Computed values

V_O near the interface of SiO₂ on Si₀.₅Ge₀.₅(001), Si₀.₅Ge₀.₅ lattice-matched in plane to Si, a-SiO₂ side, 0.4 Å from interface 1, site with 2 Si nearest neighbors | HISS (remark: one site in one model; shallow levels aren't counted) | charge state stable throughout the band gap of Si₀.₅Ge₀.₅: 0.00 e